Computed values

Crystal  Case  Method  Remark  Result
grain-boundary H in fcc Cu (Σ7 twist, (111) plane)  1.16 nm² per solute atom  r2SCAN  not checked against measurements  E_seg^FS (interstitial site in bulk Cu → most stable site on either fracture surface, negative = bound) -0.76 eV
H at the coincidence interface of Cu(111) with Mo(110)  one solute atom per 1.11 nm², matched at 10:8 surface cells, rotated by 5.3°, Mo strained by 0.3% and -1.7%  r2SCAN  not checked against measurements; an idealized interface, with no sites tried inside the Mo; the conductor would break within itself first  free surface segregation energy, bulk Cu interstitial site → Cu fracture surface (negative when surface-bound) -0.76 eV